First-principles data

Sn₂MgCdO₄, freestanding sheet by MACE-MPA-0+D3(BJ) (machine-learned potential) (remark: doubtful: the cell and its end members may not have kept one structure) -> enthalpy of mixing from the two-dimensional end members SnCdO₂ and SnMgO₂ of the same structure type -2.844 meV/atom
anticotunnite sodium sulfide, (0 0 1) surface plane, 12.5 Å thick film by HSE06@PBE -> calculated VBM–CBM gap 2.9 eV